Computed values

Hartree-Fock gives Rb2K4Tl2SeCl7 in P1 (middle pair) (remark: doubtful: it includes the strain energy of another functional's geometry) an interaction energy of the pair (negative for attraction) of -0.717 eV.
HSE12 gives the (11-20) surface of AgMnSe2 in P-3m1 (7.5 Å film) a net moment of 1.0 μB per atom.
r²SCAN gives the V4N2PAs(11-20) surface in P-6m2 (6.0 Å film) a mean distance to the nearest neighbour of 2.048 Å, a distance between the film's outermost nuclei of 5.663 Å and a shortest distance between two atoms of 1.889 Å.
HSE06 gives the SrScAs(101) surface in P4/nmm (11.6 Å film) a work function of 3.3 eV.
SevenNet-0 (machine-learned potential) gives Pt2NiSi4 in R-3m (remark: without LO-TO splitting) a top optical phonon of 347 cm⁻¹.
r²SCAN predicts that the Ca5RhPd4(110) surface in P4/mmm (7.4 Å film) has a surface energy of 0.9 J/m².
HSE06 gives Cd4S3Se in Pmn21 a calculated band gap of 2.0 eV.
MACE-MPA-0 (machine-learned potential) predicts that RhPt2Cu4Ni in I4/mmm has an elastic Debye temperature of 315.4 K.